Computed values

Within r2SCAN+D3(BJ), triclinic CuAg<sub>3</sub>Ge<sub>2</sub>S<sub>4</sub>Te<sub>2</sub> (#1) is found to have a direction-averaged hole mass m<sub>h</sub> (harmonic mean) of 0.226 m₀ and an enthalpy of mixing ΔH<sub>mix</sub> from the Imm2 end members Ag<sub>2</sub>GeS<sub>2</sub>Te and Cu<sub>2</sub>GeS<sub>2</sub>Te of -0.077 meV atom⁻¹.